Calculated properties

- GaAl2ZnTi2 (P2/m): PET-OMAD-S (machine-learned potential) energy of mixing from Ti2ZnAl3 and Ti2ZnGa3 in the Cmmm structure -3.917 meV/atom